When the reaction Hf(NMe2)4 → HfC8H24N4(H)* (in which the surface's O-H bond parts, with what it took from the surface in brackets; Hf(NMe2)4 = tetrakis(dimethylamido)hafnium) at a full inhibitor layer of (dimethylamino)dimethyl(3,3,3-trifluoropropyl)silane (bound by SiMe2(C2H4CF3)(NMe2) + H* → SiC5H10F3* + C2H7N; 1.7 per nm²) on a-HfO2 (6.7 OH/nm²) (1.19 nm² cell) is calculated with optB88-vdW//r2SCAN+rVV10 (remark: not checked against measurements; a product has no bond to the surface, and might desorb; one patch of a glass that a learned potential made), the ΔE_rxn (separated reactants → adsorbed products) is -0.56 eV.